1. amorphous HfO2, reaction Hf-O + HF → Hf-F + H-O of one molecule with one Hf-O bond, lowest found in a search over such bonds: PBE0-D3(BJ) on r2SCAN+rVV10 geometries (remark: the same calculation in r2SCAN+rVV10 missed its lab check on reaction energies; a learned potential made the glass; the search is unsure in glasses with a metal; the attacked bond doesn't fully break) reaction energy relative to the gas-phase molecule and the pristine glass (negative = exothermic) -1.54 eV
2. wurtzite AlN with 25% Sc on the cation sublattice, the Sc atoms filling neighboring basal planes in turn, Al<sub>36</sub>Sc<sub>12</sub>N<sub>48</sub> supercell, zero stress, monodomain: PBEsol piezoelectric coefficient e<sub>33</sub> 1.52 C m⁻², piezoelectric coefficient e<sub>31</sub> -0.52 C m⁻², piezoelectric coefficient e<sub>15</sub> -0.43 C m⁻², effective e<sub>31</sub> of a clamped film -1.16 C m⁻²
3. random hcp Ru0.833Rh0.167 alloy: r2SCAN mean q<sub>Bader</sub>(Rh) -0.19 e, mean q<sub>Bader</sub>(Ru) 0.04 e
4. the reaction TiI4* + SiI3* → TiI3* + SiI4* on Si-terminated C54-TiSi2(111): optB88-vdW//rev-vdW-DF2 (remark: the same calculation in rev-vdW-DF2 missed its lab check; close to its periodic image, so may depend on the cell's size) E<sub>act</sub> vs. separately adsorbed reactants 0.72 eV
5. wurtzite ZnO, Li<sub>Zn</sub>-V<sub>Zn</sub> pair, ground-state structure at each charge state q: DD-r2SCAN (remark: the pair may not be bound; not checked against measurements) lowest eigenvalue of the elastic dipole tensor in charge state -3, with the Fermi level at the VBM (positive for lattice expansion) -0.6 eV, elastic dipole P<sub>mid</sub> (intermediate eigenvalue, positive for outward expansion of the crystal), charge -3, E<sub>F</sub> = VBM 0.7 eV, largest principal value of the elastic dipole tensor in charge state -3 with the Fermi level at the VBM (positive for lattice expansion) 1.1 eV
6. polar orthorhombic (Pca21) HfO2 with Sc on 12.5% of the cation sites and compensating vacancies on 3.12% of the O sites, (001) film at -2% biaxial strain, one quasi-random Hf28Sc4O62 cell: r2SCAN+rVV10 average QTAIM atomic charge of Sc 2.11 e, average QTAIM atomic charge of Hf 2.72 e, average QTAIM atomic charge of O -1.36 e
7. CH<sub>4</sub> on clean Mo(110), molecular adsorbate, areal density 0.89 nm⁻²: r2SCAN+rVV10 deformation energy of the surface 0.03 eV, adsorbate strain energy (distortion/interaction analysis) 0.01 eV, interaction energy of the deformed adsorbate and surface -0.22 eV, change in nonlocal dispersion energy on adsorption -0.15 eV, change in zero-point energy upon adsorption 0.01 eV, highest harmonic vibrational frequency of the adsorbate 3156 cm⁻¹
8. short-circuited WSi<sub>2</sub>/o-Hf<sub>0.5</sub>Zr<sub>0.5</sub>O<sub>2</sub>/WSi<sub>2</sub> heterostructure (polar Pca2_1 phase, Si-terminated electrodes, all layers (001)-oriented), 8 cation planes thick, ordered alloy, tetragonal WSi2 strained to fit the film, abrupt single-domain model, polarization counted from cubic fluorite, at the interface that the polarization points toward: r2SCAN+rVV10 (remark: not checked against measurements; the film reconstructed here) areal density of Hf(film)–Si(electrode) contacts 7.6 per nm², closest Hf(film)···Si(electrode) contact 2.71 Å, ⟨d⟩ of Hf(film)–Si(electrode) contacts 2.90 Å, areal density of Zr(film)–W(electrode) contacts 1.9 per nm², closest Zr(film)···W(electrode) contact 3.40 Å, ⟨d⟩ of Zr(film)–W(electrode) contacts 3.40 Å
9. amorphous 4:2:3 indium-gallium-zinc oxide, O atom (bonded to 1 In, 1 Ga and 2 Zn; 2.48 Å from the defect) at an O vacancy holding two H (charge 0; as two H on metals; the missing O was bonded to 2 In and 2 Ga; nearest metals Ga at 1.7 Å, Ga at 2.2 Å, In at 2.4 Å, In at 2.4 Å and Zn at 3.6 Å): LAK on r2SCAN geometries (remark: such values missed their lab check; a learned potential made the glass) ¹⁷O quadrupolar coupling constant C_Q 4.16 MHz
10. gaseous Co(O)H2, name: dihydridooxocobalt: ωB97M-V//ωB97X-D3(BJ) (remark: not checked against measurements; a species has a lower, rearranged form; a ground state's spin is unsure; the neutral has a lower form) EA_adiab 2.64 eV
11. C in an interstitial site at the Al<sub>3</sub>Sc(111)–Ru(0001) coincidence boundary, area per solute 0.87 nm², surface cell ratio 3:13, relative rotation 16.1°, residual Ru strain 2.7% / 2.7%: RPBE (remark: the same calculation in r2SCAN missed its lab check; an idealized interface, with no sites tried inside the Ru; the conductor would break within itself first) effect of solute on work of separation, per solute atom, Rice-Wang (positive = cohesion-enhancing, negative = embrittling), Al<sub>3</sub>Sc-side fracture surface carrying the solute -0.12 eV
12. clean (0001) facet of Ru, tricarbonyl(trimethylenemethane)ruthenium adsorbed on a full inhibitor layer of isopropanol (bound by iPrOH → C3H7O* + ½ H2; 3.8 per nm²), less one molecule per cell,, 1.57 nm² of surface per supercell: rev-vdW-DF2//r2SCAN+rVV10 (remark: not checked against measurements; the inhibitors move aside, over an unknown barrier) ΔE<sub>ads</sub> for the molecularly adsorbed state (negative = stable) -2.53 eV
13. amorphous 10:1:1 indium-gallium-zinc oxide, O atom (neighbours In at 2.10 Å (which has 4 O), In at 2.15 Å (6 O), In at 2.26 Å (6 O), In at 2.39 Å (4 O); 2.53 Å from the defect) at interstitial H (charge -1; as H on metal; nearest metals In at 1.8 Å, In at 2.7 Å, In at 2.7 Å, In at 3.1 Å and In at 3.1 Å): r2SCAN (remark: such values missed their lab check; a learned potential made the glass; usually not the lowest form at this charge) ¹⁷O quadrupolar coupling constant C_Q 2.17 MHz, quadrupolar asymmetry 0.40
14. c-Si, Ge<sub>Si</sub>-N<sub>i</sub> pair, charge 0, spin 1/2, about Cs symmetry, nucleus: N with 3 Si at 1.73 to 1.77 Å, part of the defect, 1.73 Å from the atom with the most spin: DD-PBE0 on HSE06 geometries ¹⁴N nuclear quadrupole coupling constant -2.40 MHz, site spin magnetisation (Voronoi-cell integration) 0.018 electrons
15. Ge in Fd-3m, 90° Shockley partial, Burgers vector 1/6⟨112⟩, line along ⟨110⟩, glide plane (111), core structure: glide set, with the single-period reconstruction, dipole array with cores 20 Å apart: HSE06 on r2SCAN geometries (remark: this method missed its lab check) topmost filled level measured from the top of the bulk valence band, at a bulk gap of 0.77 eV 0.04 eV, E<sub>LUMO</sub> − E<sub>VBM</sub>(bulk) (bulk E<sub>g</sub> = 0.77 eV) 0.61 eV
16. aqueous cleavage of the Si-Si bond of SiH(OH)-SiH2 in the ring SiH(OH)(SiH2)3 (a cluster model of amorphous silicon) by OH⁻, plus 3 explicit H2O, etchant conc. 1 M, proceeding associatively: ωB97M-V/C-PCM//B3LYP-D4 (remark: this method missed its lab check; the change with temperature is unreliable) log10 of the per-bond transition state theory rate in s⁻¹ at 80 °C in 1 M etchant 5.8
17. N-doped amorphous In-Ga-O (one N_O, In:Ga = 2:1), O site with original O–In bond lengths of 2.12, 2.15, 2.24 and 2.26 Å, E<sub>F</sub> at the CBM, referenced to ½N<sub>2</sub> and ½O<sub>2</sub>: r2SCAN (remark: a learned potential made the glass; not checked against measurements, and a related check on crystals missed; a single hole may be bound too weakly; one site in one model) formation energy in charge state 0 4.39 eV
18. the reaction CO2* → CO* + O* on Si-terminated Mo5Si3(110): harmonic transition-state theory on RPBE//rev-vdW-DF2 base-10 logarithm of the per-site reverse rate constant in s⁻¹ at 300 °C and unit coverages -3.5, log10 of the fraction of gas-phase collisions with the surface that lead to reaction at 300 °C -8.0
19. Cl-elimination step cyclo[C(CH<sub>2</sub>CH<sub>3</sub>)(SiCl<sub>3</sub>)CHCHCHCH]* → cyclo[C(CH<sub>2</sub>CH<sub>3</sub>)(SiCl<sub>2</sub>)CHCHCHCH]* + Cl* on a NiSi(111) slab with Ni/Si termination: harmonic transition-state theory on RPBE//rev-vdW-DF2 log10(k<sub>f</sub>/s⁻¹) at 200 °C -1.6, log10(k<sub>f</sub>/s⁻¹) at 300 °C 1.0, log10(k<sub>f</sub>/s⁻¹) at 400 °C 2.9, base-10 logarithm of the per-site reverse rate constant in s⁻¹ at 300 °C and unit coverages -10.9, log10 of the fraction of gas-phase collisions with the surface that lead to reaction at 300 °C -18.8
20. NaCl-type Ga<sub>0.75</sub>Sc<sub>0.25</sub>N with Y substituting 16.7% of the cations, zero stress, one Ga<sub>28</sub>Sc<sub>12</sub>Y<sub>8</sub>N<sub>48</sub> special quasirandom structure (SQS): r2SCAN+rVV10 (remark: not checked against measurements) a-axis lattice parameter 4.441 Å
21. dried amorphous SiO2, with strained, exposed Si and 1.4 free OH per nm², surface Si atom (bonded to 3 O, and to C of the adsorbate; 1.4 Å below the adsorbate-free surface's top heavy atom) beside reacted AlEt3 (split into C4H10Al (on O) and C2H5 (on Si)), coverage 0.69 per nm²: PBEsol ΔSCF on r2SCAN+rVV10 geometries (remark: its lab check passed, but had no case like this; one small patch, and a learned potential made the glass; the surface is metastable, as it has a lower form; other products may be lower) Si 2p3/2 core ionization energy (relative to the vacuum level of the surface with no adsorbate, calibrated using one experimental peak) 107.99 eV, Si 2p3/2 BE shift from the substrate signal -0.58 eV
22. gaseous VO2, name: vanadium dioxide: B2GP-PLYP-D3(BJ)//ωB97X-D3(BJ) (remark: not checked against measurements) EA_adiab 1.76 eV
23. gas-phase reaction In(NH2)2(NMe2) → In(NH2)(NMe2) + NH2: a collision-limit estimate on PBE0-D3(BJ) (remark: not checked against measurements) log10 k<sub>∞</sub> (s⁻¹), upper bound, 200 °C -12.7, log10 k<sub>∞</sub> (s⁻¹), upper bound, 300 °C -7.2, log10 k<sub>∞</sub> (s⁻¹), upper bound, 400 °C -3.4
24. interstitial-type H defect near the boundary of non-crystalline Al<sub>2</sub>O<sub>3</sub> on non-crystalline InGa<sub>3</sub>Zn<sub>2</sub>O<sub>8</sub>, on the a-InGa<sub>3</sub>Zn<sub>2</sub>O<sub>8</sub> side, 1.3 Å from interface 2, bonds: 1 O at charge +1, 1 Ga and 1 In at charge -1: HSE06 (remark: one site in one model; a metastable level; the glass itself may hold the carrier; not converged with the cell's size; its depth differs with its charge; this method missed its lab check) thermodynamic charge-state transition energy (0/-1) measured from the valence band top of amorphous InGa<sub>3</sub>Zn<sub>2</sub>O<sub>8</sub> 1.99 eV, E<sub>CBM</sub>(a-InGa<sub>3</sub>Zn<sub>2</sub>O<sub>8</sub>) − ε(0/-1) 0.87 eV, thermodynamic charge-state transition energy (0/-1) measured from the valence band top of amorphous Al<sub>2</sub>O<sub>3</sub> 1.61 eV, E<sub>CBM</sub>(a-Al<sub>2</sub>O<sub>3</sub>) − ε(0/-1) 3.83 eV